DFT results

* the second intermediate in the aqueous cleavage of the Zr-O bond of Zr(OH)F2-OZr(OH)3 (a cluster model of ZrO2) by HF, 3 further explicit waters, etchant at 1 mol/L, a path on which the metal first binds the new group; at this point: with the bond whole and a new group other than water on the metal: B3LYP-D4/C-PCM zirconium–oxygen separation along the bond to the leaving group 2.165 Å
* second intermediate in the aqueous cleavage of the Zr-O bond of Zr(OSiH3)2(OH)-OSiH3 (a cluster model of a silicate of Zr) by HCl, 3 further explicit waters, etchant at 1 mol/L, its parts already together, a path on which the metal first binds the new group; at this point: with the bond whole and a new group other than water on the metal: B3LYP-D4/C-PCM zirconium–oxygen separation along the bond to the leaving group 2.313 Å, Zr–Cl bond distance (new bond) 2.569 Å, angle θ between the newly formed bond and the bond to the leaving group (LG) 81 deg